PET-OMAD-S (machine-learned potential) gives Cu3VS3Te [R3m] a C44 of 29.16 GPa, a polycrystalline Poisson's ratio ν (Hill average) of 0.253, a polycrystalline longitudinal sound velocity of 4.132 km s⁻¹, a shear sound speed (polycrystalline) of 2.375 km s⁻¹ and a Debye temperature from elastic wave velocities of 289.2 K.
PET-OMat-S (machine-learned potential) predicts that MgYCu2Ga2 [P-3m1] has a C44 of 41.83 GPa, a polycrystalline Poisson's ratio ν (Hill average) of 0.263, a polycrystalline longitudinal sound velocity of 4.769 km s⁻¹, a shear sound speed (polycrystalline) of 2.703 km s⁻¹ and a Debye temperature from elastic wave velocities of 343.2 K.
DFT (PBEsol) predicts that Ag8SF6 [R-3] has a C44 of 11.97 GPa, a polycrystalline Poisson's ratio ν (Hill average) of 0.448, a polycrystalline longitudinal sound velocity of 3.443 km s⁻¹, a shear sound speed (polycrystalline) of 1.061 km s⁻¹ and a Debye temperature from elastic wave velocities of 144.2 K.
PET-OMat-S (machine-learned potential) predicts that Fe4Ga3 [I4/mmm] has a C44 of 78.35 GPa, a polycrystalline Poisson's ratio ν (Hill average) of 0.313, a polycrystalline longitudinal sound velocity of 4.751 km s⁻¹, a shear sound speed (polycrystalline) of 2.480 km s⁻¹ and a Debye temperature from elastic wave velocities of 351.6 K.